Calculated properties

PBE+D3(BJ) gives orthorhombic SiS2 (space group Ibam) a d_max from S to its first coordination shell of 2.141 angstrom.